Ga(CH3)3 on bare Au(111), not dissociated, surface concentration 0.86E14 cm-2; r2SCAN+rVV10 (remark: the real surface's reconstruction is left out; at best metastable, as a reacted form is lower in r2SCAN+rVV10); shortest Ga_ads–Au_surf bond distance: 3.04 Å; largest change in gallium-carbon bond length on adsorption: 0.029 Å